Computed values

Within DFT (PBE), a slab cut parallel to the (10-10) plane of RuAl2 (approx. thickness: 15 Å, orientation: {211} (parent cubic basis)) is found to have a work function of 4.27 eV. A (010)-oriented surface of Fe5Ni (Cmmm, orthorhombic) (film 7.8 angstroms in thickness) was studied in EAM (force field), where its surface energy equals 1.61 J/m2. A (11-20)-oriented surface of ordered Ga0.5Al0.5As (P3m1, trigonal) (film 8.0 angstroms in thickness) was studied in DFT (PBEsol), where its electron affinity equals 3.98 eV. Mg3B2S6 (Pnnm, orthorhombic) was studied in DFT (PBE), where its volume equals 18.6 Å³/atom.